DFT results

Q: What does DFT-HSE06 give for Al-site Pd (PdAl) in wurtzite AlN (q = -3) (remark: from a small supercell, whose images affect the defect strongly; rough, as an atom is too loosely held to be harmonic)?
A: The on-site force constant of Pd (softest direction) is 2.8 eV/Å², the on-site force constant of Pd (intermediate direction) is 4.1 eV/Å² and the on-site force constant of Pd (stiffest direction) is 9.8 eV/Å².